First-principles data

[PBEsol+DMFT] B2 CoGa: largest lasting moment of a d shell in the paramagnet = 0.207 μB, largest instantaneous moment of a d shell = 1.369 μB
[PBEsol+DMFT] RbCoBiCl6 (P312, No. 149), (11-20) face, t_film = 10.0 Å: largest lasting moment of a d shell in the paramagnet = 2.941 μB, largest instantaneous moment of a d shell = 2.953 μB